Simulation summary

compound	symmetry	system	functional	result
intermetallic Mn4CoAl5	#123	(110) face, d_slab = 3.9 Å	DFT (r2SCAN)	surface energy 1.8 J/m^2
Ba1 Si1 Sn1 Sr1 Zn2	#156	neutral Zn vacancy (V_Zn) (next to 3 Sn), 24-atom supercell, elemental reference states	DFT (PBEsol)	energy of formation 0.9 eV